Li2MgZrO4 in I-4m2 (uniaxial [001] strain of -0.8%) was studied in optB86b-vdW, where its elastic strain energy equals 0.319 meV/atom and its σ (uniaxial, tension positive) equals -0.870 GPa.